CoNiBe2 (Fm-3m), element: Be, temperature: 1200, vacancies: 2
functional: PET-MAD, by classical dynamics
remark: an upper limit
log10 Be self-diffusivity (or upper limit) in MD simulations with a universal machine-learned force field at T = 1200 K and 2% Be-site vacancy concentration: -8.11 cm²/s